Calculated properties

1. TaNb₂ (I4/mmm), (0 0 1) surface, 19.7 Å film: rev-vdW-DF2 density of states within about 0.2 eV of the Fermi level 1.297 states/eV per atom
2. MgZrSb, (100) film, about 11 Å thick (on the ordered crystal's own axes), with Zn for the outermost Mg: r2SCAN density of states within about 0.2 eV of the Fermi level 0.346 states/eV per atom
3. YScSi (I4/mmm), (0 0 1) surface, 7.6 Å film: r2SCAN density of states within about 0.2 eV of the Fermi level 1.408 states/eV per atom
4. Hf₅TiN₅ (C2/m), (1 0 0) surface, 4.7 Å film: HSEsol density of states within about 0.2 eV of the Fermi level 0.422 states/eV per atom
5. W₄Mn (I4/m): r2SCAN density of states within about 0.2 eV of the Fermi level 0.719 states/eV per atom, spin polarisation near the Fermi level 47.09 %, largest spin moment on one atom 2.739 μB
6. Ba5Ca (P4/mmm), (110) surface, 10.3 Å film: vdW-DF-cx density of states within about 0.2 eV of the Fermi level 0.817 states/eV per atom
7. Ta4Mo (R-3m): r2SCAN density of states within about 0.2 eV of the Fermi level 1.040 states/eV per atom
8. ZrCu2In (Fm-3m), (110) surface, 9.0 Å film: r2SCAN+SOC density of states within about 0.2 eV of the Fermi level 0.470 states/eV per atom